ZnPbTi4N2 in P-6m2, O substituting for N, 25% O; HSE; density of states within about 0.4 eV of the Fermi level 0.470 states/eV per atom
Al3As3GaSb in Amm2, Be_Al defect (next to 2 As and 2 Sb), sublattice concentration 1/12; r²SCAN; substitution energy 0.92 eV
AlCu2GaPd2Zr2 in P-4m2, neutral Pd_Al defect, 32-atom supercell; r²SCAN; density of states within about 0.4 eV of the Fermi level 0.459 states/eV per atom
PdCo3SiGe3 in Cm, (010) surface, 7.1 Å film; r²SCAN; density of states within about 0.2 eV of the Fermi level 0.626 states/eV per atom
HfMoSb4 in Cm, (0 1 0) slab, 7.2-Å-thick slab; GGA-PBEsol; surface energy 1.34 J/m²
IrGaAl4 in Fddd, Ru substituting for Ir, 1 in 4; GGA-PBEsol; density of states within about 0.4 eV of the Fermi level 0.341 states/eV per atom
GeSi5 in P2/c; r²SCAN; lattice constant a 5.477 Å; lattice constant b 5.477 Å; lattice constant c 8.659 Å
beta-B4NiO7, Si_B defect (site 2 of 2), sublattice concentration 1/16; GGA-PBEsol; net spin moment of the cell 7 μB; largest spin moment on one atom 1.486 μB
LiNbO3-type O3SnZn in R3c, Mo_Sn defect, sublattice concentration 1/8; r²SCAN; net spin moment of the cell 2.001 μB
Ga3Pd2Sc6Sn in I4mm; r2SCAN+D3(BJ); volume 18.8 Å³ per atom
Hf3Mn2Pd in P4/mmm, (1 1 0) slab, 9.0-Å-thick slab; r²SCAN; mean distance to the nearest neighbour 2.711 Å; distance between the film's outermost nuclei 7.677 Å; shortest distance between two atoms 2.670 Å
La5OSi3 in Fmmm, Ga_Si defect (9-fold site), sublattice concentration 1/12; GGA-PBEsol; density of states within about 0.4 eV of the Fermi level 0.845 states/eV per atom